We ran RPBE on substitutional Mg on the Sc sublattice at the Σ11 (113)[1-10] symmetric tilt boundary in L12 Al3Sc (0.9 solutes per nm² of boundary) (remark: not checked against measurements) and found that its E_seg at the most stable site vs. the same site type in bulk Al3Sc (negative if bound) is -0.59 eV.